Simulation summary

Q: What does r2SCAN+rVV10//rev-vdW-DF2 give for the reaction SiH3Cl* → SiH3* + Cl* on Si-terminated IrSi(011) (axes b < a < c) precovered with 2.5 CH2CHCH2 per nm² (1.57 nm² cell) (remark: the same calculation in rev-vdW-DF2 missed its lab check on clean surfaces' barriers; the saddle has no imaginary mode on a rigid slab; the layer rearranges into a higher form than its reference, and a lower one may exist; the saddle is mainly another motion than the bond's breaking; further bonds break past the saddle)?
A: The activation barrier relative to the adsorbed reactant is 0.68 eV, the transition-state energy relative to the separately adsorbed products is 2.30 eV and the transition-state energy relative to the gas-phase reactant is 0.36 eV.

Q: What does r2SCAN + transition-state theory give for F interstitial in amorphous In-Ga-O (In:Ga = 1:5) (mean over sites) (remark: a learned potential made the glass; not checked against measurements; a lower hop is often missed; one hop doesn't show how mobile it is)?
A: The lg of the lowest-barrier F migration-hop rate in s⁻¹, charge -1, at 100 °C is 0.4, the lg of the lowest-barrier F migration-hop rate in s⁻¹, charge -1, at 250 °C is 4.0 and the lg of the lowest-barrier F migration-hop rate in s⁻¹, charge -1, at 400 °C is 6.0.

Q: What does LAK on r2SCAN geometries give for an O atom (bonded to 2 In and 2 Zn; 3.50 Å from the defect) at interstitial H (charge -1; as H on metal; nearest metals Zn at 1.6 Å, Zn at 1.7 Å, In at 2.9 Å, In at 3.3 Å and Zn at 3.6 Å) in amorphous In-Zn-O with In:Zn = 2:1 (remark: such values missed their lab check; a learned potential made the glass; usually not the lowest form at this charge; includes a lasting rearrangement of the glass)?
A: The electric quadrupole coupling constant C_Q of the O-17 nucleus is 1.29 MHz.

Q: What does rev-vdW-DF2 give for the band of the N-C stretch of CH3 bonded to N (mixed with the C-C stretch of CH3 bonded to C; the 3rd highest in wavenumber of 3 such; 2 modes per cell) at the reacting site after the step N-H* + Hf(NEtMe)4 → N-Hf(NEtMe)3* + HNEtMe on β-Si3N4(0001) with 6.0 NH2/nm² and 6.0 NH/nm² (1.5 nm² cell) (remark: such values missed their lab check in r2SCAN+rVV10; the product may have lower forms)?
A: The intensity-weighted mean harmonic frequency is 976 cm⁻¹.

Q: What does rev-vdW-DF2//r2SCAN+rVV10 give for the etch step (*O)3SiBr + HF(g) + H2O(g) → (*O)3SiF + HBr(g) + H2O(g) (HF replacing Br, with H2O as the proton's relay) on OH-terminated SiO2(101) (α-cristobalite, single silanols, 4.9 OH nm⁻²) (1.63 nm² cell) (remark: r2SCAN+rVV10 missed its lab check on barriers; a higher saddle may lie on the way; a lower path may exist; the saddle covers only part of the step)?
A: The reverse barrier height measured from the adsorbed product state is 1.33 eV.

Q: What does HSE06 hybrid DFT give for N on O's site in alpha-Al2O3 (space group R-3c) (net spin 0 μB at charge +1 and 1 μB at charge 0) (remark: the spin is unsure; a lower electronic state was found; one vibration describes it poorly; such values missed their lab check)?
A: The Huang–Rhys factor S for relaxation in charge state +1 from the geometry of charge state 0 is 25, the 1D effective phonon energy ħΩ, charge +1, +1/0 CCD is 69 meV, the Huang–Rhys factor S for relaxation in charge state 0 from the geometry of charge state +1 is 92, the 1D effective phonon energy ħΩ, charge 0, +1/0 CCD is 53 meV and the photoluminescence linewidth at 0 K for recombination of a conduction-band electron with the defect in charge state +1 is 1.27 eV.

Q: What does ωB97M-V/SMD//B3LYP-D4 give for the aqueous oxidation of the Si-H bond of SiH-H on an edge of a ten-atom cage cut from silicon and capped with H, as on a (100) face (a cluster model of silicon) by H2O2 with NH3 (3 further explicit waters, etchant at 1 mol/L, its parts already together, multistep oxidation) (remark: this method missed its lab check; the change with temperature is unreliable; probably too high, as this functional overestimates saddles with a long O-O bond)?
A: The Gibbs free energy of activation ΔG‡ at 80 °C for the greatest climb from the reactants or any previously reached minimum is 119.7 kJ/mol and the log₁₀(k_TST/s⁻¹) per bond (80 °C, [preassociated etchant] = 1 M) is -4.8.

Q: What does LAK on r2SCAN geometries give for a Zn atom (bonded to 4 O; 2.64 Å from the defect) at an O vacancy holding two H (charge +2; as one H on metal and a hydroxyl; the missing O was bonded to 2 In and 1 Zn; nearest metals In at 1.8 Å, Zn at 2.5 Å, Zn at 2.7 Å, In at 2.8 Å and Zn at 3.2 Å) in amorphous In-Ga-Zn oxide (In:Ga:Zn = 2:1:2) (remark: such values missed their lab check; a learned potential made the glass; the structure isn't a minimum in HSE06; includes a lasting rearrangement of the glass)?
A: The zinc-67 quadrupolar coupling C_Q is -25.3 MHz.

Q: What does HSE06 ΔSCF on r2SCAN+rVV10 geometries give for a C atom (bonded to O and 2 C, and to O of the surface) of intact adsorbed hexafluoroacetylacetone (enol) on bare (111) face of Cu2O (coverage 0.81 per nm²) (remark: its lab check passed, but had no case like this; another termination may be more stable; the surface is metastable, as it has a lower form; includes a rearrangement of the slab; at best metastable, as a reacted form is lower; less sure, as electrons probably drifted into a level that the hole pulls down)?
A: The C 1s binding energy (referenced to the vacuum level of the adsorbate-free surface, calibrated to one measured line) is 293.61 eV.

Q: What does G0W0@ωB97X-D3(BJ)//ωB97X-D3(BJ) give for gaseous VCl3(NEt2) (name: trichloro(diethylamido)vanadium) (remark: not checked against measurements)?
A: The EB of occupied level 25 (numbered from the HOMO, degenerate levels grouped) is 24.5 eV, the EB of occupied level 26 (numbered from the HOMO, degenerate levels grouped) is 24.6 eV, the EB of occupied level 27 (numbered from the HOMO, degenerate levels grouped) is 24.7 eV, the EB of occupied level 28 (numbered from the HOMO, degenerate levels grouped) is 24.8 eV and the EB of occupied level 29 (numbered from the HOMO, degenerate levels grouped) is 28.5 eV.

Q: What does r2SCAN meta-GGA give for cubic ZrN (space group No. 225) (in compression along [100], other stresses relaxed)?
A: The strain perpendicular to both the compression axis and [010] at 0.8% axial shortening is 0.1 %, the strain perpendicular to both the compression axis and [010] at 2% axial shortening is 0.4 %, the strain perpendicular to both the compression axis and [010] at 4% axial shortening is 0.8 %, the strain perpendicular to both the compression axis and [010] at 6% axial shortening is 1.2 %, the strain perpendicular to both the compression axis and [010] at 8% axial shortening is 1.6 % and the strain perpendicular to both the compression axis and [010] at 10% axial shortening is 2.2 %.

Task: estimate the r2SCAN on r2SCAN+rVV10 geometries result for a surface O atom (bonded to 2 Sn, and to Hf of the adsorbate; 0.1 Å above the adsorbate-free surface's top heavy atom) beside reacted HfCp(NMe2)3 (split into C9H17HfN2 (on O) and C2H6N (on Sn)) on SnO2(110) (rutile, clean surface) (coverage 0.78 per nm²) (remark: other products may be lower).
Answer: initial-state Bader charge of O (no core hole) -1.30 e and q_Bader(O) with the core hole (hole charge included) -0.81 e

Q: What does RPBE//rev-vdW-DF2 give for the reaction Ru(tmm)(CO)3* → Ru(tmm)(CO)2* + CO* on Ru(10-15) precovered with 2.4 tmm per nm² (1.69 nm² cell, tmm: trimethylenemethane)?
A: The transition-state energy relative to the gas-phase reactant is 0.98 eV.

Task: estimate the HSE06 hybrid DFT result for C_O + H near the interface of amorphous Al2O3 on amorphous InGaZn4O7 (1.9 Å into the amorphous InGaZn4O7 from interface 1) (remark: one site in one model; shallow levels aren't counted; the passivant doesn't stay bonded at the defect; includes a wider rearrangement of the stack).
Answer: stable charge state q at EF = EV (amorphous InGaZn4O7) 7 e and stable charge state at the CBM of amorphous InGaZn4O7 -1 e

Task: estimate the RPBE on r2SCAN geometries result for migration of the vanadium interstitial in hexagonal Ti2AlN (space group No. 194).
Answer: μ(V) at the transition state 0.51 μ_B

Q: What does LC-ωPBE-D3(BJ)/SMD//B3LYP-D4 give for the aqueous cleavage of the Sc-O bond of Sc(OH)F(H2O)-OSc(OH)2(H2O) (a cluster model of Sc2O3) by H3PO4 (3 further explicit waters, etchant at 1 mol/L, a path on which the metal first binds the new group) (remark: this method missed its lab check; the change with temperature is unreliable; the metal has fewer neighbors than in many solids, so may react far more easily than its film; the metal may hold too few waters; ωB97M-V's barriers on metals are below measured ones; forms with a further bridge, which can be much lower, were left out)?
A: The log10 k (Eyring, per bond, k in s⁻¹, 80 °C, 1 M etchant) is 5.3 and the log10 k (Eyring, per bond, k in s⁻¹, 160 °C, 1 M etchant) is 6.5.

Q: What does r2SCAN-D4/SMD//B3LYP-D4 with no outer waters give for the aqueous conversion of [WO3(C2H4O2)(H2O)]²⁻ (distorted octahedral, singlet, ligand bound by 2 alcohol O) to [WO3(C2H4O2)]²⁻ (trigonal bipyramidal, singlet, ligand bound by 2 alcohol O) (balanced by liquid water; ligand, in any protonation state: ethylene glycol) (remark: not checked against measurements)?
A: The Gibbs energy change under standard-state conditions at 25 °C is -11.8 kJ/mol.

Q: What does r2SCAN ΔSCF on HSE06 geometries give for an O atom (bonded to 3 Al at 1.75 to 1.84 Å; 1.7 Å from the defect's centre; 2.2 Å into the amorphous Al2O3 from the interface) at an O vacancy (charge +2; 1.7 Å into the amorphous Al2O3 from the interface) in a stack of Al2O3/cation-terminated In0.5Ga0.5As(001) (remark: atoms' shifts narrowly missed their lab check; one small model of the interface; the alloy is an ordered stand-in)?
A: The O 1s BE shift (reference: mean peak position inside the amorphous Al2O3, defect absent) is 1.47 eV.

Q: What does HSE06 on r2SCAN geometries give for an O atom (bonded to 4 In; 2.91 Å from the defect) at an O vacancy (charge +2; the missing O was bonded to 3 In; nearest metals In at 2.3 Å, In at 2.5 Å, In at 2.8 Å, In at 3.2 Å and In at 3.2 Å) in amorphous In-Zn-O with In:Zn = 5:1 (remark: such values missed their lab check; a learned potential made the glass)?
A: The electric quadrupole coupling constant C_Q of the O-17 nucleus is 2.93 MHz.

Q: What does rev-vdW-DF2 on r2SCAN+rVV10 geometries give for one H2O molecule in amorphous La2Hf2O7 (at one cell's lowest site, centred 2.28 Å from the nearest atom of the undisturbed glass, closest contact H to O 1.76 Å) (remark: not checked against measurements; a learned potential made the glass; bonds of the glass change; for the intact gas, which may also react with the glass; the energy may include a settling of the glass; a lower site may be missing)?
A: The solution energy E_sol (gas-phase reference, negative = bound) is -0.82 eV.

Q: What does r2SCAN with semicore states give for an O atom (bonded to 3 Ga at 1.84 to 2.11 Å) in amorphous In-Ga-O with In:Ga = 1:2 (defect-free, quenched sample 7) (remark: such values missed their lab check; a learned potential made the glass)?
A: The electric quadrupole coupling constant C_Q of the O-17 nucleus is 4.51 MHz.

Task: estimate the ωB97X-D3(BJ) result for the gas-phase ligand exchange Cu(dmap)2 + SiH3N(CH3)2 → Cu(N(CH3)2)(dmap) + SiH3OCH(CH2N(CH3)2)(CH3) (dmap: 1-dimethylamino-2-propoxide).
Answer: ΔrS(298 K, 1 bar) 36.3 J/(mol K) and vibrational zero-point term in ΔrH -2.3 kJ/mol

Q: What does transition-state theory on r2SCAN+rVV10 give for the reaction O-H* + WF6 → O-WF5* + HF (first ligand exchange) on 4H-SiC(0001) with 1 ML OH (one per top Si atom) (0.98 nm² cell) (remark: this method missed its lab check on barriers; a lower path may exist; on the hexagonally stacked one of this polytype's two terraces)?
A: The log10 of the reaction rate per free site in s⁻¹ from the gas at 1 Torr and 100 °C is -6.4, the log10 of the reaction rate per free site in s⁻¹ from the gas at 1 Torr and 200 °C is -5.0, the log10 of the reaction rate per free site in s⁻¹ from the gas at 1 Torr and 300 °C is -4.2, the log10 of the reaction rate per free site in s⁻¹ from the gas at 1 Torr and 400 °C is -3.5, the log₁₀ of the first-order rate constant for reaction from the adsorbed state, in s⁻¹, at 100 °C is 0.9 and the log₁₀ of the first-order rate constant for reaction from the adsorbed state, in s⁻¹, at 200 °C is 2.9.

Task: estimate the ωB97X-D3(BJ) result for the gas-phase ligand exchange Pt(CH3)2(cod) + SiH3N(CH3)2 → Pt(N(CH3)2)(CH3)(cod) + SiH3CH3 (cod: 1,5-cyclooctadiene).
Answer: reacting Pt-C bond length in reactant 1 2.06 angstrom, Mayer bond order of the first reactant's reacting platinum–carbon bond 0.93, Hirshfeld charge q_Pt in reactant 1 0.36 e, length of the reacting Si–N bond in the second reactant 1.72 angstrom, Mayer bond order (MBO) of the reactive Si–N bond in the second reactant 1.11 and Hirshfeld charge at the Si center of the second reactant 0.34 e

Task: estimate the RPBE ΔSCF on r2SCAN+rVV10 geometries result for a C atom (in C2H6ClSi; bonded to 3 H and Si; one of 2 alike) of reacted SiMe2Cl2 (split into C2H6ClSi (on Si and Ti) and Cl (on Ti)) on bare, unpassivated (001) surface of the C54 polymorph of TiSi2 (coverage 0.64 per nm²) (remark: not checked against measurements; the thin slab distorts; the surface is metastable, as it has a lower form; other products may be lower).
Answer: core-level C 1s binding-energy shift (relative to C bonded to 3 H and Si in gaseous SiMe2Cl2, after adding the adsorbate-free surface's work function) -2.17 eV

Task: estimate the r2SCAN meta-GGA result for MgZnO2:Hf (Pmc2₁, No. 26) with Hf substituting for 3.12% of the Mg (6.6×10²⁰ cm⁻³) (ordered alloy, periodic array of neutral dopants, at the undoped r2SCAN lattice, no spin-orbit coupling) (remark: the same calculation in HSE06 missed its lab check).
Answer: a-axis optical mass m*_opt (undoped host, rigid bands, same electron concentration) 0.496 m₀, b-axis optical effective mass of the pure host with the Fermi level rigidly shifted to give the same electron density 0.516 m₀ and m_opt,∥c (undoped host, RBA, matched electron concentration) 0.505 m₀

Task: estimate the DD-r2SCAN result for the In–Ni complex (In_Si–Ni_i) in Si (net spin 1 μB at charge 0 and 0 μB at charge -1, in a metastable form at charge 0) (remark: depends on the cell's size).
Answer: mass-weighted displacement ΔQ between charge states 0 and -1 0.64 amu^½ Å and ΔR_max between charge states 0 and -1 0.05 angstrom

Task: estimate the binary-encounter-Bethe (BEB) theory on G0W0 levels//ωB97X-D3(BJ) result for gaseous GeF2(OH) (name: difluoro(hydroxo)germanium) (remark: not checked against measurements).
Answer: electron energy at the peak of the ionisation cross section 99 eV

Task: estimate the binary-encounter-Bethe (BEB) theory on G0W0 levels//ωB97X-D3(BJ) result for gaseous AlHPh (name: hydrido(phenyl)aluminium) (remark: not checked against measurements).
Answer: ionization rate constant Kiz for Maxwellian electrons at Te = 2 eV 1e-15 m³/s, ionization rate constant Kiz for Maxwellian electrons at Te = 3 eV 6.3e-15 m³/s, ionization rate constant Kiz for Maxwellian electrons at Te = 5 eV 3.3e-14 m³/s and ionization rate constant Kiz for Maxwellian electrons at Te = 10 eV 1.5e-13 m³/s

Q: What does HSE06 hybrid DFT give for the F–vacancy complex (F_O–V_O) in A-La2O3 (charge -1, spin 1, on the O site with 6 La at a mean 2.73 Å and the O site with 4 La at a mean 2.39 Å, about Cs symmetry, nucleus: La with 5 O at 2.31 to 2.84 Å and 1 F at 2.95 Å, 3.81 Å from the atom with the most spin, mean of 2 alike) (remark: hardly checked against measurements for such a metal; the orbital term is left out, and may be large; the isotropic part lacks core polarization)?
A: The ¹³⁹La isotropic hyperfine coupling constant is 17.8 MHz and the b(¹³⁹La) (A∥ = a_iso + 2b) is -7.69 MHz.

Q: What does PBEsol on HSE06 geometries give for vanadium (V, which isn't a vacancy) on Ti's site in tetragonal SrTiO3 (space group I4/mcm) (charge -1, spin 1, about C1 symmetry, nucleus: O with 1 Ti at 1.85 Å, 1 V at 2.02 Å and 3 Sr at 2.64 to 2.76 Å, 2.02 Å from the atom with the most spin) (remark: some of the distortion may be the host's own)?
A: The ¹⁷O Fermi contact term is 3.81 MHz, the ¹⁷O dipolar hyperfine coupling T (A∥ = a_iso + 2T) is 0.54 MHz, the eQV_zz/h at the ¹⁷O nucleus is -1.04 MHz and the integrated spin magnetization in the atom's Voronoi volume is 0.023 electrons.

Q: What does r2SCAN on HSE06 geometries give for the F–Y complex (F_O–Y_Ge) in hexagonal GeO2 (charge -1, spin 1/2, about C1 symmetry, nucleus: O with 2 Ge at 1.74 to 1.77 Å, 3.41 Å from the atom with the most spin) (remark: this charge is never the stable one)?
A: The eQV_zz/h at the ¹⁷O nucleus is -7.05 MHz and the integrated spin magnetization in the atom's Voronoi volume is 0.016 electrons.